1. CHC* dissociation to C2* + H* on CO/Ru(0001) with 7.9 CO species/nm², 1.02 nm² surface supercell: optB88-vdW//rev-vdW-DF2 (remark: the same calculation in rev-vdW-DF2 missed its lab check on clean surfaces' barriers) barrier height from the adsorbed reactant to the transition state 1.72 eV, reverse activation energy relative to the separately adsorbed products 0.92 eV, coverage-induced shift of the transition-state energy from its clean-surface value, both relative to the gas phase 0.88 eV
2. SiCl* dissociation to Cl* and Si* on the Mo(321) surface: r2SCAN+rVV10//rev-vdW-DF2 (remark: the same calculation in rev-vdW-DF2 missed its lab check; the saddle is mainly another motion than the bond's breaking; the top lies below the separated reactants or products) barrier height from the adsorbed reactant to the transition state -0.01 eV